First-principles data

| compound | symmetry | theory | hole effective mass mh* harmonically averaged over directions [mₑ] |
|---|---|---|---|
| CdZn2STe2 | No. 156 | mBEEF | 0.262 |